Calculated properties

1. ZrTa$_2$Si$_6$ in C222, No. 21, -1.6% biaxial strain in the (010) plane: DFT-r2SCAN longest distance from Zr to its first shell of neighbours 2.895 Å, strain normal to the (010) plane 0.570 %
2. ZrPtSi$_2$ in Pmn2$_1$, No. 31, +1.2% biaxial strain in the (010) plane: DFT-PBE longest distance from Zr to its first shell of neighbours 3.576 Å, strain normal to the (010) plane -1.230 %
3. ZrMoSi4 in P2, +1.6% biaxial strain in the (010) plane: DFT-r2SCAN longest distance from Zr to its first shell of neighbours 3.330 Å, strain normal to the (010) plane -0.571 %
4. Pb$_3$Zr$_2$TiO$_9$ in Pm, No. 6, -0.8% biaxial strain in the (010) plane: DFT-r2SCAN longest distance from Zr to its first shell of neighbours 2.229 Å, strain normal to the (010) plane 0.589 %
5. HfZrTiN$_3$ in Imm2, No. 44, -0.75% biaxial strain in the (001) plane: DFT-PBEsol longest distance from Zr to its first shell of neighbours 2.284 Å, strain normal to the (001) plane 0.553 %
6. Pb$_2$ZrTiO$_6$ in Pmm2, No. 25, -1.5% uniaxial strain along [010]: DFT-PBEsol longest distance from Zr to its first shell of neighbours 2.349 Å, mean transverse strain 0.657 %
7. HfZrRe$_2$Si$_2$ in Amm2, No. 38, -2.25% uniaxial strain along [100]: DFT-PBE longest distance from Zr to its first shell of neighbours 2.992 Å, mean transverse strain 0.619 %
8. β-ZrMo$_2$O$_8$, -1% uniaxial strain along [100]: DFT-PBE longest distance from Zr to its first shell of neighbours 2.337 Å, mean transverse strain 0.538 %
9. HfZrN$_2$ in C2/m, No. 12, +1.6% biaxial strain in the (010) plane: DFT-PBEsol longest distance from Zr to its first shell of neighbours 2.329 Å, strain normal to the (010) plane -1.053 %
10. Nb$_3$ZrO$_8$ in Cmmm, No. 65, +3.6% biaxial strain in the (010) plane: DFT-r2SCAN longest distance from Zr to its first shell of neighbours 2.242 Å, strain normal to the (010) plane -2.292 %
11. ZrTiSe$_4$ in P2/m, No. 10, +1.5% biaxial strain in the (100) plane: PBE+D3(BJ) longest distance from Zr to its first shell of neighbours 2.674 Å, strain normal to the (100) plane -0.743 %
12. ZrAlB$_4$ in Pmmm, No. 47: DFT-PBE longest distance from Zr to its first shell of neighbours 2.491 Å
13. ZrSnS$_4$ in P2/m, No. 10, at 1.5 GPa: PBE+D3(BJ) longest distance from Zr to its first shell of neighbours 2.593 Å, change in volume -3.848 %
14. Pb$_3$ZrTi$_2$O$_9$ in Pm, No. 6, -1% uniaxial strain along [010]: DFT-PBEsol longest distance from Zr to its first shell of neighbours 2.107 Å, mean transverse strain 0.583 %
15. Zr3N2O3 in Cmc21, +1.5% biaxial strain in the (001) plane: DFT-PBEsol longest distance from Zr to its first shell of neighbours 2.465 Å, strain normal to the (001) plane -1.100 %
16. MgHfZr$_2$ in Pmm2, No. 25, at 2 GPa: DFT-PBEsol longest distance from Zr to its first shell of neighbours 3.198 Å, change in volume -2.302 %
17. HfZrTi$_2$O$_8$ in C222, No. 21: DFT-PBEsol longest distance from Zr to its first shell of neighbours 2.162 Å
18. HfZr$_5$N$_6$ in C2/m, No. 12, +2% biaxial strain in the (100) plane: DFT-PBEsol longest distance from Zr to its first shell of neighbours 2.343 Å, strain normal to the (100) plane -1.272 %
19. BaSrZr2O6 in Pmm2, -2.4% uniaxial strain along [001]: DFT (LDA) longest distance from Zr to its first shell of neighbours 2.095 Å, mean transverse strain 0.502 %
20. Hf2ZrSi3N8 in P1, +1% biaxial strain in the (010) plane: DFT-PBEsol longest distance from Zr to its first shell of neighbours 2.215 Å, strain normal to the (010) plane -0.720 %
21. ZrW$_2$TiSi$_4$ in Pmm2, No. 25, -0.5% biaxial strain in the (100) plane: DFT (LDA) longest distance from Zr to its first shell of neighbours 2.989 Å, strain normal to the (100) plane 0.488 %
22. Zr$_2$TaTiSi$_4$ in Pm, No. 6, +1% uniaxial strain along [100]: DFT-PBEsol longest distance from Zr to its first shell of neighbours 2.922 Å, mean transverse strain -0.240 %
23. ZrTi$_2$VSi$_4$ in Pmm2, No. 25, at 16 GPa: DFT-PBEsol longest distance from Zr to its first shell of neighbours 2.775 Å, change in volume -11.30 %
24. HfZrAs4 in Pmn21: DFT (LDA) longest distance from Zr to its first shell of neighbours 2.928 Å